According to r2SCAN meta-GGA, Y solute at the fcc Cu Σ5 (001) twist grain boundary (one solute atom per 0.64 nm²) (remark: only its sign was checked against measurements) has a Rice-Wang embrittlement energy per solute atom, signed negative for embrittlers and positive for cohesion enhancers, solute at its lowest-energy site on either fracture surface of -0.75 eV and a work of separation with solute minus that without, per area (solute at the most stable site of either fracture surface) of -0.19 J/m2.
At the HSE06 ΔSCF on r2SCAN+rVV10 geometries level, a surface F atom (bonded to 3 Hf; 3.6 Å below the adsorbate-free surface's top heavy atom; one of 2 alike) beside intact adsorbed AlMe3 on monoclinic HfO2(-111) fluorinated to 18.3 F atoms/nm² (coverage 0.76 per nm²) (remark: its lab check passed, but had no case like this; the surface is metastable, as it has a lower form; partly dissociated, with a bond stretched by over 18%; at best metastable, as a reacted form is lower; a bond of the surface opens) shows a F 1s core-level binding energy (CLBE, from the surface's pre-adsorption vacuum level, aligned to one measured peak) of 692.81 eV.
At the r2SCAN meta-GGA level, an O atom (bonded to 2 Ga and 1 Zn at 1.79 to 2.02 Å) in non-crystalline In–Ga–Zn oxide with [In]:[Ga]:[Zn] = 1:2:1 (defect-free, quenched sample 8) (remark: such values missed their lab check; a learned potential made the glass) shows an electric quadrupole coupling constant C_Q of the O-17 nucleus of -5.13 MHz and an asymmetry η_Q of the quadrupole coupling tensor of 0.67.
According to HSE06 on r2SCAN geometries, an O atom (bonded to 2 In and 2 Zn; 3.50 Å from the defect) at interstitial H (charge +1; as a hydroxyl; nearest metals In at 2.5 Å, In at 2.5 Å, In at 2.6 Å, In at 2.7 Å and In at 3.5 Å) in amorphous oxide of In and Zn in the atomic ratio 1:2 (remark: such values missed their lab check; a learned potential made the glass; includes a lasting rearrangement of the glass) has an electric quadrupole coupling constant C_Q of the O-17 nucleus of 1.29 MHz.
At the RPBE on rescaled r2SCAN geometries level, (100) cleavage with H occupying interstitial sites on the fracture plane in TiN (#225) (2.79 H per nm² or 1 per 4 primitive cells of the plane, neutral cell, cut between atomic planes 2.12 Å apart, with Ti and N outermost on both sides) (remark: not checked against measurements) shows a change in relaxed ideal work of fracture per H atom (energy at the new surface minus that in the bulk, negative if embrittling) of -2.02 eV, a relative change in relaxed work of separation with respect to the pure crystal of -43.3 % and a relaxed cleavage energy (sum over both faces) of 1.158 J/m2.
According to HSE06 on r2SCAN geometries, a Ga atom (bonded to 5 O; 3.60 Å from the defect) at an O vacancy (charge 0; the missing O was bonded to 2 In and 2 Ga; nearest metals Ga at 1.6 Å, Ga at 1.7 Å, In at 2.6 Å, In at 2.8 Å and Ga at 3.4 Å) in amorphous oxide of In and Ga in the atomic ratio 2:1 (remark: such values missed their lab check; a learned potential made the glass; includes a lasting rearrangement of the glass) has a nuclear quadrupole coupling constant C_Q of ⁷¹Ga of 15.0 MHz.
According to r2SCAN+rVV10, a loss peak (mostly the scissor of NH2 bonded to Si) in the infrared difference spectrum (after less before, reacting groups only, field normal to the surface, 20 cm-1 line width) of the step N-H* + HfCl4 → N-HfCl3* + HCl on β-Si3N4(0001) with 6.0 NH2 and 6.0 NH per nm² (1.5 nm² cell) (remark: such values missed their lab check in r2SCAN+rVV10; the product may have lower forms) has a harmonic wavenumber of 1532 1/cm.
At the r2SCAN ΔSCF level, the V_O-Zn_Ga complex in beta-Ga2O3 (charge +1, on the O site with 3 Ga at 1.84 to 1.94 Å and the Ga site with 4 O at 1.84 to 1.87 Å, atom: Ga with 5 O at 1.89 to 2.02 Å, 2.2 Å from the defect) (remark: such values missed their lab check, which had only other elements) shows a gallium 2p core-electron binding energy minus its value at the same site in the defect-free lattice of 0.90 eV, a Ga 2p core-level binding energy shift relative to the average over Ga sites in the perfect crystal of 0.85 eV, an initial-state component of the gallium 2p XPS chemical shift, referenced to the same crystallographic site in the defect-free host of 0.97 eV and a final-state relaxation contribution to the Ga 2p BE shift from the perfect-lattice value at the same site of -0.07 eV.
At the r2SCAN+rVV10//rev-vdW-DF2 level, MoBr4 on C2H5/Mo(110) at a precoverage of 3.6 C2H5/nm² (1.12 nm² cell) (remark: the same calculation in rev-vdW-DF2 missed its lab check on clean surfaces; an adsorbed state may be short-lived) shows an adsorption energy E_ads (negative = bound) of -5.12 eV.
According to LAK on r2SCAN+rVV10 geometries, 2H-MoSe2 (P63/mmc) with a substitutional I_Se density of 3.2×10²⁰ cm⁻³ (1% of the Se sublattice) (bulk layered crystal, periodic array of neutral dopants, at the undoped r2SCAN+rVV10 lattice, no spin-orbit coupling) (remark: not checked against measurements; its carriers are neither clearly free nor bound) has an energy shift of the top of the valence band on doping, with the cores of the host atoms lined up of -0.012 eV, a remaining spectral weight at the top of the valence band of 99 %, a percentage contribution of iodine to the valence band maximum (VBM) of 0.1 % and a VBM spin splitting (minority − majority) of 0.015 eV.
According to PBEsol on HSE06 geometries, a Sb_N center in AlN (charge +1, spin 1/2, about C3v symmetry, nucleus: N with 4 Al at 1.87 to 1.92 Å, 3.29 Å from the atom with the most spin, mean of 3 alike) has an isotropic part of the nitrogen-14 hyperfine tensor of 5.16 MHz, a dipolar hyperfine coupling T of ¹⁴N (A∥ = A_iso + 2T) of 2.06 MHz, a ¹⁴N NQCC of 0.41 MHz and an atomic spin population (Voronoi partitioning) of 0.042 electrons.
At the HSE06 hybrid DFT level, interstitial Cl near the interface of amorphous HfO2 on amorphous In3GaZn2O8 (0.3 Å into the amorphous In3GaZn2O8 from interface 2, bonded to 1 O + 1 Zn at charge +1, bonded to 2 Hf + 1 Zn at charge -1) (remark: one site in one model) shows a spin-only total magnetic moment of the supercell, charge state 0 of 1 μ_B, a nearest-neighbor distance of the Cl atom, to Hf, charge state 0 of 2.581 Å, an intrinsic atomic orbital charge, Cl atom, q = 0 of -0.19 e and a largest Hirshfeld atomic magnetic moment, on O, in charge state 0 of 0.55 μ_B.